PBEsol run on BaBi2 (No. 63) finished: total magnetic moment per atom = 0.0 μB per atom
HSE06 run on CsScTe2 (No. 166) finished: total magnetic moment per atom = 0.0 μB per atom